*CH3CNHC → *CH3CNC + *H over Ru(0001) by non-spin-polarized r2SCAN+rVV10//rev-vdW-DF2 (remark: the same calculation in rev-vdW-DF2 missed its lab check; these minima needn't be the lowest) => forward barrier height from the neighbouring reactant-side minimum to the transition state 1.093 eV, transition-state energy relative to the local minimum just after it on the reaction path 0.882 eV